Simulation summary

When Ga2AlP2As [P3m1, #156] is calculated with MS0, the orientationally averaged effective hole mass (harmonic average) is 0.256 m_0. When intermetallic HfPtZn2 [F-43m, #216] is calculated with DFT-LDA, the bulk modulus K is 172 GPa. When Li3BiSe4 [Cmmm] is calculated with GGA-PBEsol, the calculated bandgap is 0.00 eV. We ran r²SCAN on the yttrium indium gallium nitride Y2In2GaN5 [R-3m, #166] and found that its average volume per atom is 12.7 Å³ per atom. We ran r²SCAN+SOC on HfTaW [Imma] and found that its density of states N(E) averaged over approximately EF ± 0.2 eV is 1.141 states/eV per atom. We ran GGA-PBEsol on the vanadium titanium carbide V3TiC4 [Cmmm, #65] and found that its electrical resistivity at 300 K is 31.9 μΩ-cm. When the yttrium lutetium silver oxide YLuAgO2 [I4mm, #107] is calculated with r²SCAN, the average volume per atom is 17.5 Å³ per atom. When Al3P2As [Pmn21, #31] is calculated with GGA-PBEsol, the average volume per atom is 21.3 Å³ per atom. We ran r²SCAN+SOC on the lanthanum yttrium oxide La3YO [Pm-3m, #221] (under 1 GPa) and found that its average volume per atom is 27.5 Å³ per atom. When the lead bismuth indium sulfide Pb2BiInS5 [Cmc21, #36] (keeping the Ba2BiInS5 lattice) is calculated with HSE, the average nearest-neighbour interatomic distance is 2.622 Å and the average Pb-site bond length (8 nearest neighbors) is 3.343 Å. We ran GGA-PBEsol on Ba4SeS3I4 [C2] and found that its total (electronic + ionic) dielectric constant is 9.3. When NaBaBi [F-43m] is calculated with GGA-PBEsol, the VRH shear modulus G is 9.06 GPa, the polycrystalline Young's modulus (Hill) is 23.85 GPa, the elastic tensor component C11 is 37.51 GPa, the elastic tensor component C12 is 13.82 GPa and the elastic tensor component C44 is 7.56 GPa. We ran RPA@PBEsol on the nickel zinc germanide Ni2Zn2Ge [P-3m1, #164] (remark: doubtful: it includes the strain energy of another functional's geometry) and found that its ΔHf is -0.22 eV per atom. When KAgPCl6 [C2] is calculated with r²SCAN, the density of states N(E) averaged over approximately EF ± 0.2 eV is 0.338 states/eV per atom. When TlHSe [Pm, #6] is calculated with rev-vdW-DF2 (remark: without LO-TO splitting), the highest Γ-point phonon frequency is 2207 cm⁻¹. When MgZn3S3Se [Amm2, #38] (-3% biaxial strain parallel to (001), zero out-of-plane strain) is calculated with PET-OMAD-S (machine-learned potential), the E(ε) − E(0) is 17.97 meV atom⁻¹ and the ⟨σ∥⟩ (tension positive) is -4.923 GPa.